## C in Fd-3m, Mg on C's site next to Sn on C's site, charge +2, spin 1, about C3v symmetry, nucleus: C with 4 C at 1.52 to 1.55 Å, 2.37 Å from the atom with the most spin, mean of 6 alike
HSE results
remark: probably depends on the cell's size
isotropic ¹³C hyperfine coupling constant: 4.50 MHz
dipolar ¹³C hyperfine coupling constant T (A∥ = a_iso + 2T): 1.71 MHz
atomic spin population (Voronoi partitioning): 0.023 electrons
s-orbital spin population in the atom's PAW sphere: 0.002 electrons
PAW-sphere p spin population of the atom: 0.017 electrons

## NH3-assisted aqueous-phase reaction GeH(GeH3)(OH)-GeH3 + H2O (Ge–Ge cleavage, Ge cluster model), 3 further explicit waters, etchant at 1 mol/L, associative path
r2SCAN-D4/SMD//B3LYP-D4 results
remark: this method missed its lab check; the change with temperature is unreliable; ωB97M-V's barriers for Ge and SiGe are far above those from measured etch rates
log10 of the per-bond transition state theory rate in s⁻¹ at 80 °C in 1 M etchant: -3.2

## SiH2I2 on chlorinated rutile TiO2(110) (2.6 terminal Cl and 2.6 bridging Cl per nm²), coverage 0.87 per nm², intact
r2SCAN+rVV10 results
shortest bond length between an I atom of the adsorbate and an Ti atom of the surface: 3.29 Å
largest change in iodine-silicon bond length on adsorption: 0.024 Å
largest change in silicon-hydrogen bond length on adsorption: 0.012 Å

## hydrolysis of the Si-Si bond in SiF3-SiH2OH (a cluster model of silicon) in aqueous solution, 3 further explicit waters, in pure water, associative path
ωB97M-V/C-PCM//B3LYP-D4 results
remark: this method missed its lab check; the change with temperature is unreliable
lg(k/s⁻¹) per bond from Eyring theory in pure H2O at 80 °C: -1.5
lg(k/s⁻¹) per bond from Eyring theory in pure H2O at 160 °C: -0.3

## ZnF2(110) plus one ZnF2 unit, ligand transfer F* + HCl → Cl* + HF, which hands Cl to the added Zn atom (originally bonded to 5 F), 1.65 nm² cell
ωB97M-V//r2SCAN+rVV10 results
remark: not checked against measurements
binding energy of the reactant on the surface before reaction (negative if bound): -0.60 eV
reaction energy before product desorption, relative to the separated reactants: -0.84 eV
energy of reaction from isolated reactants to desorbed products, with the surface in its most stable structure found: -0.42 eV

## amorphous In-Ga-Zn oxide (In:Ga:Zn = 2:1:2), O atom (bonded to 3 In and 1 Zn; 3.29 Å from the defect) at two interstitial H from a split H2 (charge 0; as one H on metal and a hydroxyl; the metals nearest to either H are Zn at 1.6 Å, In at 2.7 Å, In at 2.8 Å, Zn at 2.8 Å and In at 3.1 Å)
HSE06 on r2SCAN geometries results
remark: such values missed their lab check; a learned potential made the glass
¹⁷O quadrupolar coupling constant C_Q: 2.79 MHz

## bare TiN(100) surface, O atom (bonded to C and Si, and to Ti of the surface; O-C 1.41 Å, O-Si 1.83 Å, O-surface Ti 2.07 Å; one of 2 alike) of intact adsorbed Si(nPr)(OMe)3, coverage 0.56 per nm²
r2SCAN on r2SCAN+rVV10 geometries results
Bader atomic charge q(O) in the electronic ground state: -1.35 e
spread of the O 1s initial-state shifts across like atoms (highest minus lowest): 0.10 eV

## gaseous IrO(hfac)(CO), hfac: hexafluoroacetylacetonate
PW6B95-D3(BJ)//ωB97X-D3(BJ) results
remark: the singlet is spin-contaminated, so the true gap may be twice this; strong spin-orbit coupling is left out
singlet energy relative to the triplet: 27.3 kJ mol⁻¹